When an O vacancy with added N near the interface of amorphous HfO2 on amorphous In3GaZn2O8 (0.0 Å into the amorphous HfO2 from interface 2) is calculated with r²SCAN (remark: one site in one model; a metastable level in HSE06; the glass itself may hold the carrier; the same calculation in HSE06 missed its lab check), the thermodynamic transition level ε(0/-1) relative to the valence band maximum of amorphous In$_3$GaZn$_2$O$_8$ is 0.87 eV.